{"formula": "omega-phase Zr(0001) slab", "case": "14.5-Å-thick slab", "xc": "AM05", "density of states within about 0.2 eV of the Fermi energy [states/eV per atom]": 1.210}
{"formula": "Zr2Sn2SSe7", "sg": "Cm", "case": "2D sheet, 2-layer slab", "xc": "LDA", "vacuum work function [eV]": 6.1}
{"formula": "Fe2Cu4PtNi", "sg": "Amm2", "xc": "LDA", "magnetization M [μB per atom]": 0.9}
{"formula": "WTi3C4", "sg": "R-3m", "case": "Ta_Ti (site 2 of 2), 1 out of 12", "xc": "r2SCAN", "length of lattice vector a [Å]": 3.066, "c-axis length [Å]": 30.15, "mean distance between the dopant and its 6 nearest neighbours [Å]": 2.183, "relative variation of the volume per atom [%]": 0.633}